A neutral vacant gallium site (6-fold site) in Y<sub>3</sub>Cu<sub>2</sub>Ga<sub>9</sub> in C2/m, no. 12 (28 atoms/cell) was studied in DFT-PBEsol, where its mean outward relaxation of the nearest neighbours around the defect equals -0.290 Å and its largest host-atom relaxation distance equals 0.763 Å.